Crystal & Space group & Method & Result \\
\hline
cubic Ga6Pt7Sc4 & Im-3m, no. 229 & PBEsol & mean linear thermal expansion coefficient at 300 K (full QHA, PBEsol) 10.9 ×10⁻⁶ K⁻¹; degree of compensation of positive thermal expansion by NTE modes at T = 300 K, calculated with PBEsol 0.0 % \\
orthorhombic WCsSbO6 & Ima2, no. 46 & PBEsol, fully quasi-harmonic & mean linear thermal expansion coefficient at 300 K (full QHA, PBEsol) 4.9 ×10⁻⁶ K⁻¹ \\
LuPa2Sc2Pt5 & Cmcm & PBEsol & mean linear thermal expansion coefficient at 300 K (full QHA, PBEsol) 9.0 ×10⁻⁶ K⁻¹; degree of compensation of positive thermal expansion by NTE modes at T = 300 K, calculated with PBEsol 6 % \\
monoclinic NaB3O5 & Cc, no. 9 & PBEsol, fully quasi-harmonic & mean linear thermal expansion coefficient at 300 K (full QHA, PBEsol) 17.1 ×10⁻⁶ K⁻¹ \\